Formula; Space group; Theory; Result
RhGaF6; P-42_1m; r2SCAN; "density 5.00 g/cm³; signed distance to the hull of all other phases (positive above) 34 meV/atom; crystal binding energy relative to isolated atoms 4.02 eV/atom"
SnHgAs2; Pmma; r2SCAN; average volume per atom 28.8 Å³ per atom